Computed values

Q: What does r²SCAN give for Ti2MnFe3 in R-3m?
A: The NN Fe–Fe separation is 2.40 Å, the Mn–Fe nearest-neighbor distance is 2.45 Å and the Ti–Mn nearest-neighbor distance is 2.82 Å.

Task: estimate the r²SCAN result for GaZn<sub>2</sub>Ca<sub>2</sub> in Immm, no. 71.
Answer: NN Zn–Zn separation 2.57 Å, Zn–Ga nearest-neighbor distance 2.60 Å and Ca–Zn nearest-neighbor distance 3.14 Å

Task: estimate the r²SCAN result for MgAg8 in I4/mmm.
Answer: NN Ag–Ag separation 2.90 Å and Mg–Ag nearest-neighbor distance 2.90 Å

Q: What does r2SCAN+U give for NiZnP<sub>2</sub>O<sub>7</sub> in P-1, no. 2?
A: The P–O nearest-neighbor distance is 1.49 Å, the Ni–O nearest-neighbor distance is 2.01 Å and the Zn–O nearest-neighbor distance is 2.03 Å.

Task: estimate the r²SCAN result for Zn<sub>3</sub>Pt<sub>4</sub>Hf<sub>2</sub> in C2/m, no. 12.
Answer: NN Zn–Zn separation 2.48 Å, Pt–Zn nearest-neighbor distance 2.68 Å and Hf–Pt nearest-neighbor distance 2.75 Å

Q: What does r²SCAN give for PdMg<sub>2</sub>Sc<sub>2</sub> in I4/mmm, no. 139?
A: The Sc–Pd nearest-neighbor distance is 2.83 Å and the NN Mg–Mg separation is 3.07 Å.

Task: estimate the r²SCAN result for SnCu<sub>4</sub>Ni in Pmmn, no. 59.
Answer: NN Cu–Cu separation 2.45 Å, Ni–Cu nearest-neighbor distance 2.57 Å and Ni–Sn nearest-neighbor distance 2.59 Å

Q: What does r²SCAN give for ordered AgGa<sub>0.5</sub>Al<sub>0.5</sub> in Pmm2, no. 25?
A: The Ag–Ga nearest-neighbor distance is 2.77 Å and the Ag–Al nearest-neighbor distance is 2.78 Å.

Task: estimate the r²SCAN result for KYbS<sub>2</sub>O<sub>8</sub> in P-1, no. 2.
Answer: S–O nearest-neighbor distance 1.47 Å, Yb–O nearest-neighbor distance 2.22 Å and K–O nearest-neighbor distance 2.61 Å

Task: estimate the r2SCAN+U result for KNpO<sub>11</sub>N<sub>3</sub> in C2/c, no. 15.
Answer: N–O nearest-neighbor distance 1.21 Å, Np–O nearest-neighbor distance 1.74 Å and K–O nearest-neighbor distance 2.83 Å

Task: estimate the r²SCAN result for Al<sub>3</sub>PdBa in Cmcm, no. 63.
Answer: Pd–Al nearest-neighbor distance 2.60 Å and Ba–Al nearest-neighbor distance 3.33 Å

Task: estimate the r²SCAN result for La2YNi in Pnma.
Answer: Y–Ni nearest-neighbor distance 2.81 Å and La–Ni nearest-neighbor distance 2.85 Å

Task: estimate the r²SCAN result for Ga<sub>5</sub>PtCo<sub>4</sub> in P4/mmm, no. 123.
Answer: Co–Ga nearest-neighbor distance 2.46 Å and Pt–Ga nearest-neighbor distance 2.67 Å

Q: What does r²SCAN give for Mg<sub>2</sub>Sc<sub>2</sub>Y in Cmcm, no. 63?
A: The Sc–Mg nearest-neighbor distance is 3.11 Å and the Y–Mg nearest-neighbor distance is 3.22 Å.

Task: estimate the r²SCAN result for Pt<sub>4</sub>NiFe<sub>3</sub> in Pmma, no. 51.
Answer: Fe–Pt nearest-neighbor distance 2.60 Å and Ni–Pt nearest-neighbor distance 2.64 Å

Task: estimate the r2SCAN+U+rVV10 result for VPb<sub>2</sub>Cl<sub>6</sub> in R-3, no. 148.
Answer: V–Cl nearest-neighbor distance 2.47 Å and Pb–Cl nearest-neighbor distance 2.92 Å

Q: What does r²SCAN give for AgPd<sub>5</sub>Mn<sub>4</sub> in Pmmm, no. 47?
A: The Mn–Pd nearest-neighbor distance is 2.67 Å and the Pd–Ag nearest-neighbor distance is 2.80 Å.

Q: What does r2SCAN+rVV10 give for PdK<sub>2</sub>ICl<sub>3</sub> in Amm2, no. 38?
A: The Pd–Cl nearest-neighbor distance is 2.32 Å, the Pd–I nearest-neighbor distance is 2.59 Å and the K–Cl nearest-neighbor distance is 3.16 Å.

Task: estimate the r²SCAN result for W<sub>3</sub>Nb<sub>4</sub>Ta in Pmna, no. 53.
Answer: NN Nb–Nb separation 2.79 Å, Nb–W nearest-neighbor distance 2.79 Å, NN W–W separation 2.80 Å and Ta–W nearest-neighbor distance 2.82 Å

Task: estimate the r2SCAN+rVV10 result for C10H6OS2 in P212121.
Answer: C–H nearest-neighbor distance 1.08 Å, C–O nearest-neighbor distance 1.36 Å, NN C–C separation 1.37 Å and C–S nearest-neighbor distance 1.71 Å

Q: What does r²SCAN give for Sn<sub>5</sub>Rh<sub>6</sub>Ca<sub>3</sub> in Pmmn, no. 59?
A: The Rh–Sn nearest-neighbor distance is 2.59 Å and the Ca–Rh nearest-neighbor distance is 3.12 Å.

Task: estimate the r²SCAN result for ZnNi<sub>5</sub>B<sub>2</sub> in Immm, no. 71.
Answer: Ni–B nearest-neighbor distance 2.00 Å and Ni–Zn nearest-neighbor distance 2.52 Å

Q: What does r2SCAN+rVV10 give for BaSrCdAs2 in Cmc21?
A: The Cd–As nearest-neighbor distance is 2.71 Å, the Sr–As nearest-neighbor distance is 3.06 Å and the Ba–As nearest-neighbor distance is 3.26 Å.

Q: What does r²SCAN give for La2ScRh3As4 in P-4m2?
A: The Rh–As nearest-neighbor distance is 2.45 Å, the Sc–As nearest-neighbor distance is 2.67 Å and the La–As nearest-neighbor distance is 3.23 Å.